With ωB97M-V/C-PCM//B3LYP-D4, we obtain for neutral Si–N bond hydrolysis in Si(NH2)3–N(CH3)SiH3 (SiCN cluster model) in water (microsolvated by 3 additional waters, in pure water, associative channel) (remark: this method missed its lab check) a Gibbs energy of the third intermediate relative to the separated reactants (adduct, 25 °C) of 14.2 kJ/mol, a Gibbs energy of the fourth intermediate relative to the separated reactants (adduct, 25 °C) of 47.4 kJ/mol and a Gibbs energy of the fifth transition state relative to the separated reactants (Si-N breaks, 25 °C) of 43.8 kJ/mol.
With LC-ωPBE-D3(BJ)/SMD//B3LYP-D4, we obtain for the aqueous etch step in which HF breaks the Si-O bond of the Al-silicate cluster SiF3-OAl(OH)2(H2O) (3 additional explicit water molecules, 1 M etchant, associative mechanism) (remark: this method missed its lab check; includes the metal's uptake of water; the metal may hold too few waters; forms with a further bridge, which can be much lower, were left out) a Gibbs energy of the third intermediate relative to the separated reactants (adduct, 25 °C) of -23.6 kJ/mol, a Gibbs energy of the fourth intermediate relative to the separated reactants (adduct, 25 °C) of -30.2 kJ/mol, a Gibbs energy of the fifth transition state relative to the separated reactants (Si-O breaks, 25 °C) of 13.6 kJ/mol and a Gibbs energy of the product complex relative to the separated reactants (25 °C) of -11.5 kJ/mol.